wurtzite GaN, oxygen atom occupying a nitrogen lattice site paired with an arsenic atom occupying a nitrogen lattice site, charge +1, atom: O with 4 Ga at 2.00 to 2.03 Å, part of the defect by PBEsol ΔSCF on r2SCAN geometries (remark: such values missed their lab check) -> ΔE$_{B}$(O 1s) relative to O_N (q = +1) -0.08 eV